First-principles data

- B2 PdAl (Pm-3m, cubic): TASK (remark: not checked against measurements) ballistic conductance per unit area across the (001) plane 0.892 ×10¹⁵ S/m², ballistic conductance per unit area across the (110) plane 0.912 ×10¹⁵ S/m², ballistic conductance per unit area across the (111) plane 0.948 ×10¹⁵ S/m², direction-averaged specific Sharvin conductance 0.916 ×10¹⁵ S/m²